First-principles data

Formula & Space group & Case & Theory & Lattice contribution to the thermal conductivity along a within one grain of size 100 nm [W/(m K)] & κ_L ∥ b (within one 100 nm grain) [W/(m K)] & Grain-interior phonon thermal conductivity parallel to c at 100 nm grain size [W/(m K)] \\
\hline
K₂Mg(CO₃)₂ & R3̄m, rhombohedral & at a temperature of 300 K & r²SCAN & 3.5 & 3.5 & 2.0 \\